- aqueous OH⁻ attack on the Sn-O bond joining Sn(CH3)2(OH) and OSn(OH)2CH3 in a tin-oxo resist cluster model, hydrolysis reaction, 3 additional explicit waters, etchant concentration 1 mol/L: r²SCAN-D4/SMD//B3LYP-D4 (remark: this method missed its lab check; the change with temperature is unreliable; rough, as its top isn't a saddle; the metal has fewer neighbors than in many solids, so may react far more easily than its film; the metal may hold too few waters; ωB97M-V's barriers on metals are below measured ones; forms with a further bridge, which can be much lower, were left out) lg(k/s⁻¹) per bond from Eyring theory at 80 °C and c(etchant) = 1 mol/L 10.6